First-principles data

Within DFT (r2SCAN), SrNiRh in No. 74 is found to have an average volume of strontium atoms by Bader partitioning of 16.5 Å³, an average volume of nickel atoms by Bader partitioning of 16.0 Å³ and an average volume of rhodium atoms by Bader partitioning of 20.9 Å³. Within DFT (r2SCAN), TiNb3V8 in P3m1 is found to have an average volume of titanium atoms by Bader partitioning of 11.3 Å³, an average volume of niobium atoms by Bader partitioning of 17.6 Å³ and an average volume of vanadium atoms by Bader partitioning of 14.4 Å³. Within r2SCAN+rVV10, NpH2F4 in No. 10 is found to have an average volume of neptunium atoms by Bader partitioning of 15.7 Å³, an average volume of hydrogen atoms by Bader partitioning of 9.1 Å³ and an average volume of fluorine atoms by Bader partitioning of 14.8 Å³. Within r2SCAN+rVV10, GeN4H10F6 in P21/c is found to have an average volume of germanium atoms by Bader partitioning of 5.4 Å³, an average volume of nitrogen atoms by Bader partitioning of 11.6 Å³, an average volume of hydrogen atoms by Bader partitioning of 2.6 Å³ and an average volume of fluorine atoms by Bader partitioning of 14.1 Å³. Within r2SCAN+rVV10, RbSrCl3 in Pm-3m is found to have an average volume of rubidium atoms by Bader partitioning of 35.0 Å³, an average volume of strontium atoms by Bader partitioning of 17.6 Å³ and an average volume of chlorine atoms by Bader partitioning of 39.9 Å³. Within r2SCAN+rVV10, Tl2InI3 in No. 71 is found to have an average volume of thallium atoms by Bader partitioning of 33.6 Å³, an average volume of indium atoms by Bader partitioning of 32.4 Å³ and an average volume of iodine atoms by Bader partitioning of 50.0 Å³. Within r2SCAN+rVV10, YAg2SnCl8 in P2/m is found to have an average volume of silver atoms by Bader partitioning of 19.0 Å³, an average volume of yttrium atoms by Bader partitioning of 14.1 Å³, an average volume of tin atoms by Bader partitioning of 17.4 Å³ and an average volume of chlorine atoms by Bader partitioning of 30.1 Å³. CuAuSe4 in P2/c was studied in DFT (r2SCAN), where its average volume of copper atoms by Bader partitioning equals 14.2 Å³, its average volume of gold atoms by Bader partitioning equals 22.1 Å³ and its average volume of selenium atoms by Bader partitioning equals 24.1 Å³. Within DFT (r2SCAN), Sc3RhC4 in No. 71 is found to have an average volume of scandium atoms by Bader partitioning of 9.5 Å³, an average volume of rhodium atoms by Bader partitioning of 16.1 Å³ and an average volume of carbon atoms by Bader partitioning of 12.0 Å³. CaZn2 in No. 194 was studied in DFT (r2SCAN), where its average volume of calcium atoms by Bader partitioning equals 14.5 Å³ and its average volume of zinc atoms by Bader partitioning equals 21.9 Å³. Within r2SCAN+rVV10, Tl3Sr2PaS6 in C2/m is found to have an average volume of thallium atoms by Bader partitioning of 31.2 Å³, an average volume of strontium atoms by Bader partitioning of 18.9 Å³, an average volume of protactinium atoms by Bader partitioning of 18.8 Å³ and an average volume of sulfur atoms by Bader partitioning of 31.0 Å³. Within DFT (r2SCAN), Rb3DyHo2O6 in No. 12 is found to have an average volume of rubidium atoms by Bader partitioning of 22.7 Å³, an average volume of dysprosium atoms by Bader partitioning of 13.9 Å³, an average volume of holmium atoms by Bader partitioning of 13.5 Å³ and an average volume of oxygen atoms by Bader partitioning of 15.6 Å³. Within r2SCAN+rVV10, Rb2CdSiS4 in No. 70 is found to have an average volume of rubidium atoms by Bader partitioning of 30.8 Å³, an average volume of cadmium atoms by Bader partitioning of 20.4 Å³, an average volume of silicon atoms by Bader partitioning of 5.8 Å³ and an average volume of sulfur atoms by Bader partitioning of 36.3 Å³. Within r2SCAN+rVV10, K3Pr2ErTe6 in C2/m is found to have an average volume of potassium atoms by Bader partitioning of 22.3 Å³, an average volume of praseodymium atoms by Bader partitioning of 22.2 Å³, an average volume of erbium atoms by Bader partitioning of 17.3 Å³ and an average volume of tellurium atoms by Bader partitioning of 51.3 Å³. Ba2IrN in No. 123 was studied in r2SCAN+rVV10, where its average volume of barium atoms by Bader partitioning equals 35.9 Å³, its average volume of iridium atoms by Bader partitioning equals 36.3 Å³ and its average volume of nitrogen atoms by Bader partitioning equals 12.0 Å³. Within DFT (r2SCAN), La6AuSn2 in No. 189 is found to have an average volume of lanthanum atoms by Bader partitioning of 29.1 Å³, an average volume of gold atoms by Bader partitioning of 37.4 Å³ and an average volume of tin atoms by Bader partitioning of 43.2 Å³. Na5SrTaP4 in Cc was studied in DFT (r2SCAN), where its average volume of sodium atoms by Bader partitioning equals 10.8 Å³, its average volume of strontium atoms by Bader partitioning equals 20.0 Å³, its average volume of tantalum atoms by Bader partitioning equals 16.3 Å³ and its average volume of phosphorus atoms by Bader partitioning equals 45.4 Å³. Within r2SCAN+rVV10, C20H12Cd3N14S6 in No. 2 is found to have an average volume of cadmium atoms by Bader partitioning of 15.6 Å³, an average volume of carbon atoms by Bader partitioning of 10.1 Å³, an average volume of nitrogen atoms by Bader partitioning of 16.0 Å³, an average volume of hydrogen atoms by Bader partitioning of 6.1 Å³ and an average volume of sulfur atoms by Bader partitioning of 29.8 Å³. Within r2SCAN+rVV10, PrLuSe3 in No. 63 is found to have an average volume of praseodymium atoms by Bader partitioning of 20.3 Å³, an average volume of lutetium atoms by Bader partitioning of 14.3 Å³ and an average volume of selenium atoms by Bader partitioning of 31.8 Å³. Ca2Ag9Zn3 in No. 21 was studied in DFT (r2SCAN), where its average volume of calcium atoms by Bader partitioning equals 13.8 Å³, its average volume of silver atoms by Bader partitioning equals 20.9 Å³ and its average volume of zinc atoms by Bader partitioning equals 15.1 Å³. Within DFT (r2SCAN), La2Rh2Zn3 in C2/m is found to have an average volume of lanthanum atoms by Bader partitioning of 22.4 Å³, an average volume of rhodium atoms by Bader partitioning of 22.1 Å³ and an average volume of zinc atoms by Bader partitioning of 17.3 Å³. FeTaTe3 in No. 11 was studied in r2SCAN+rVV10, where its average volume of iron atoms by Bader partitioning equals 13.7 Å³, its average volume of tantalum atoms by Bader partitioning equals 15.4 Å³ and its average volume of tellurium atoms by Bader partitioning equals 34.9 Å³. Within DFT (r2SCAN), Ba2BiIrO6 in Fm-3m is found to have an average volume of barium atoms by Bader partitioning of 23.4 Å³, an average volume of bismuth atoms by Bader partitioning of 15.6 Å³, an average volume of iridium atoms by Bader partitioning of 11.1 Å³ and an average volume of oxygen atoms by Bader partitioning of 13.3 Å³. Sr4CuIn3 in Pmm2 was studied in DFT (r2SCAN), where its average volume of strontium atoms by Bader partitioning equals 24.2 Å³, its average volume of copper atoms by Bader partitioning equals 37.0 Å³ and its average volume of indium atoms by Bader partitioning equals 47.2 Å³. Rb2CrSe2 in Ibam was studied in r2SCAN+rVV10, where its average volume of rubidium atoms by Bader partitioning equals 30.1 Å³, its average volume of chromium atoms by Bader partitioning equals 14.4 Å³ and its average volume of selenium atoms by Bader partitioning equals 42.7 Å³. Mn3ZnC2 in No. 194 was studied in DFT (r2SCAN), where its average volume of manganese atoms by Bader partitioning equals 9.3 Å³, its average volume of zinc atoms by Bader partitioning equals 15.7 Å³ and its average volume of carbon atoms by Bader partitioning equals 9.6 Å³. Within DFT (r2SCAN), TaNiPt in Ama2 is found to have an average volume of tantalum atoms by Bader partitioning of 12.5 Å³, an average volume of nickel atoms by Bader partitioning of 12.3 Å³ and an average volume of platinum atoms by Bader partitioning of 18.9 Å³. Cs6Au2H3Cl in C2/m was studied in r2SCAN+rVV10, where its average volume of cesium atoms by Bader partitioning equals 40.0 Å³, its average volume of gold atoms by Bader partitioning equals 38.9 Å³, its average volume of hydrogen atoms by Bader partitioning equals 20.5 Å³ and its average volume of chlorine atoms by Bader partitioning equals 38.7 Å³. La2NiCuBi4 in P-4m2 was studied in r2SCAN+rVV10, where its average volume of lanthanum atoms by Bader partitioning equals 23.2 Å³, its average volume of nickel atoms by Bader partitioning equals 15.9 Å³, its average volume of copper atoms by Bader partitioning equals 15.2 Å³ and its average volume of bismuth atoms by Bader partitioning equals 32.8 Å³. Within DFT (r2SCAN), Ca2CoRh2Ir2B4 in No. 69 is found to have an average volume of calcium atoms by Bader partitioning of 12.2 Å³, an average volume of cobalt atoms by Bader partitioning of 12.5 Å³, an average volume of rhodium atoms by Bader partitioning of 17.0 Å³, an average volume of iridium atoms by Bader partitioning of 18.4 Å³ and an average volume of boron atoms by Bader partitioning of 9.0 Å³. Fr2KGdCl6 in No. 225 was studied in r2SCAN+rVV10, where its average volume of francium atoms by Bader partitioning equals 46.7 Å³, its average volume of potassium atoms by Bader partitioning equals 18.9 Å³, its average volume of gadolinium atoms by Bader partitioning equals 15.7 Å³ and its average volume of chlorine atoms by Bader partitioning equals 36.3 Å³. YPd6In5 in No. 65 was studied in DFT (r2SCAN), where its average volume of yttrium atoms by Bader partitioning equals 13.9 Å³, its average volume of palladium atoms by Bader partitioning equals 19.5 Å³ and its average volume of indium atoms by Bader partitioning equals 17.1 Å³.